Calculated properties

Within r2SCAN+U+rVV10, titanium monofluoride (R-3m) is found to have a titanium 3d occupation number per atom of 2.6, an occupied Ti 3d band centre relative to EF of -2.00 eV, a fluorine 2p occupation number per atom of 5.6 and an occupied F 2p band centre relative to EF of -7.90 eV. Within r2SCAN, InNb3Ta (C2/m) is found to have a volume-normalised absorption cross-section of a small spherical particle in water over 400–700 nm of 12 μm²/μm³ and a volume-normalised absorption cross-section of a small spherical particle in water over 700–1350 nm of 4.0 μm²/μm³.